{"formula": "IGZO (ZnInGaO4)", "sg": "R3m, #160", "case": "niobium on the indium site, ordered approximant, +2 charged defect, excl. free-carrier scattering, directional avg.", "xc": "r²SCAN + T-matrix and Boltzmann transport", "remark": "this method missed its lab check on dopants that give free carriers; the defect's scattering is probably a little low; the change in the bonds probably reaches beyond the atoms calculated; the real, disordered material conducts heat much less well", "defect concentration at which κ_latt(300 K) is 10% below its defect-free value [cm^-3]": 4.2e+19}
{"formula": "w-aluminium nitride", "case": "calcium on the aluminum site, direction-averaged, defect charge -1, carrier-phonon scattering not included", "xc": "PBEsol (partly with r²SCAN force constants) + T-matrix and Boltzmann transport", "remark": "the same calculation in r2SCAN missed its lab check on dopants that give free carriers; the defect's scattering is probably a little low", "defect concentration at which κ_latt(300 K) is 10% below its defect-free value [cm^-3]": 4.9e+18, "defect concentration at which κ_latt(300 K) is 50% below its defect-free value [cm^-3]": 8.7e+19}
{"formula": "zinc-blende GeSi", "sg": "F-43m", "case": "Mg on Si's site, ordered model, charge -2, no free-carrier scattering", "xc": "PBEsol (partly with r²SCAN force constants) + T-matrix and Boltzmann transport", "remark": "the same calculation in r2SCAN missed its lab check on dopants that give free carriers; the change in the bonds probably reaches beyond the atoms calculated; the real, disordered material conducts heat much less well", "defect concentration at which κ_latt(300 K) is 10% below its defect-free value [cm^-3]": 1.9e+18, "defect concentration at which κ_latt(300 K) is 50% below its defect-free value [cm^-3]": 4.6e+19}
{"formula": "3C-carborundum", "sg": "F-43m, #216", "case": "nickel on the carbon site, q = +2, Ni displaced from the lattice site on relaxation, similar to a vacancy–interstitial complex, without phonon–carrier scattering", "xc": "PBEsol (partly with r²SCAN force constants) + T-matrix and Boltzmann transport", "remark": "the same calculation in r2SCAN missed its lab check on dopants that give free carriers; the defect's scattering is probably a little low; may not be converged in the phonon mesh; from a small supercell, whose images affect the defect strongly", "defect concentration at which κ_latt(300 K) is 10% below its defect-free value [cm^-3]": 1.8e+18, "defect concentration at which κ_latt(300 K) is 50% below its defect-free value [cm^-3]": 3.1e+19}